Crystal & Space group & Case & Method & E$_{surf}$ [J/m2] \\
\hline
(112)-oriented orthorhombic Pr$_{3}$Pd$_{4}$Ge$_{4}$ surface & Immm & - & r2SCAN meta-GGA & 1.19 \\
(31$\bar{1}$)-oriented monoclinic Ba$_{3}$LaO$_{4}$ surface & C2/m & - & r2SCAN+rVV10 & 0.59 \\
(103)-oriented orthorhombic YHf$_{2}$N$_{2}$ surface & Immm & - & r2SCAN meta-GGA & 1.45 \\
(021)-oriented orthorhombic MgRu$_{2}$P surface & Cmcm & - & r2SCAN meta-GGA & 1.80 \\
SrMgPt & Pnma & (100) surface & r2SCAN meta-GGA & 0.84 \\
(100)-oriented orthorhombic CaCuGe$_{2}$ surface & Cmcm & - & r2SCAN meta-GGA & 0.93 \\
OsIr3 & Pm-3m & (211) surface & r2SCAN meta-GGA & 3.14 \\
(10$\bar{1}$1)-oriented trigonal LaAgZnAs$_{2}$ surface & P3m1 & - & r2SCAN meta-GGA & 0.49 \\
SrCaSn & Pnma & (210) surface & r2SCAN meta-GGA & 0.72 \\
(021)-oriented monoclinic Cu$_{6}$Sn$_{5}$ surface & C2/c & - & r2SCAN meta-GGA & 0.90 \\
(121)-oriented tetragonal MgCdGe$_{2}$P$_{4}$ surface & I$\bar{4}$ & - & r2SCAN meta-GGA & 0.86 \\
(110)-oriented cubic ordered In$_{0.25}$Al$_{0.75}$P surface & P$\bar{4}$3m & - & r2SCAN meta-GGA & 0.95 \\
Hg2CdTe2S & Cmc21 & (010) surface & r2SCAN+rVV10 & 0.30 \\
(11$\bar{2}$2)-oriented AlB2-type magnesium diboride surface & - & - & r2SCAN meta-GGA & 1.99 \\
(101)-oriented orthorhombic La$_{2}$Pd$_{4}$Cu$_{3}$ surface & Cmce & - & r2SCAN meta-GGA & 1.29 \\
(20$\bar{2}$1)-oriented hexagonal MgFe$_{6}$Ge$_{6}$ surface & P6/mmm & - & r2SCAN meta-GGA & 1.37 \\